DFT results

We ran DFT (LDA) on the (11-20) surface of TiCoSn (P63/mmc) (8.8 Å film) (remark: doubtful: it includes the strain energy of another functional's geometry) and found that its surface energy is 1.79 J/m2.
When the point defect Zn$_{\mathrm{Ge}}$ in B1 Co6 Ge2 (P$\bar{6}$2m) (1 of 6 replaced) is calculated with hybrid DFT (HSE06) (remark: doubtful: the cells may be in different spin or electronic states, so their differences needn't come from the stated change), the N(E) within ~0.4 eV of E$_F$ is 0.238 states/eV per atom, the spin polarization near E$_F$ is -24.73 %, the total spin moment m$_s$ of the cell is 27.57 Bohr magnetons and the max. atomic spin moment m$_s$ is 1.763 Bohr magnetons.
We ran BEEF-vdW on the neutral point defect Sn$_{\mathrm{Y}}$ in Sn3 Y4 (I$\bar{4}$3d) (28 atoms per supercell) and found that its N(E) within ~0.4 eV of E$_F$ is 0.509 states/eV per atom.
We ran hybrid DFT (HSE06) on Rb2InBiBr6 (R3) and found that its volumetric mass density is 3.909 g/cm³, its average distance from each atom to its closest neighbor is 3.030 angstrom, its unit-cell parameter a is 8.273 angstrom, its unit-cell edge length c is 20.95 angstrom and its ⟨d$_{NN}$⟩ for Br is 2.875 angstrom.
When a (001) slab of Co1 Se2 (C2/m) (film thickness 8.0 Å) is calculated with hybrid DFT (HSE06) (remark: doubtful: it includes the strain energy of another functional's geometry), the surface energy is 0.78 J/m2.
We ran DFT (LDA) on the point defect Sb$_{\mathrm{Te}}$ in Ag1 Hg2 In1 Te4 (I$\bar{4}$2m) (1 of 16 replaced) (remark: doubtful: it includes the strain energy of another functional's geometry) and found that its substitution energy is 0.81 eV.
When Ag1 Cu7 (P4/mmm) is calculated with PET-OMat-S (machine-learned potential), the elastic stiffness c44 is 66.86 GPa, the Hill-averaged Poisson ratio is 0.361, the aggregate compressional wave velocity V$_P$ is 4.521 km s⁻¹, the transverse wave speed c$_T$ in a polycrystalline solid is 2.106 km s⁻¹ and the Debye temperature derived from elastic moduli is 303.6 K.
When the (001) surface of Nb2Sn (I4/mmm) (9.1 Å film) is calculated with DFT-PBEsol, the E$_{vac}$ − E$_F$ is 3.72 eV.
When the point defect Pd$_{\mathrm{Ta}}$ in O5 Ta2 (Cmmm) (1 of 8 replaced) is calculated with HLE17, the total spin moment m$_s$ of the cell is 1 Bohr magnetons and the max. atomic spin moment m$_s$ is 0.332 Bohr magnetons.
We ran r²SCAN-L on a (100) slab of Ge2 Ru2 Yb1 (I4/mmm) (film thickness 8.4 Å) (remark: doubtful) and found that its N(E) within ~0.2 eV of E$_F$ is 0.522 states/eV per atom.
We ran MACE-MPA-0 (machine-learned potential) on ordered Hf$_{0.75}$Ti$_{0.25}$S$_2$ (R$\bar{3}$m) and found that its formation energy per atom is -1.49 eV atom⁻¹.
When Rb substituting for Sr in SrH4N2 (Fddd) (1 in 4) is calculated with rVV10 (remark: doubtful), the total spin moment m$_s$ of the cell is 0.999 Bohr magnetons.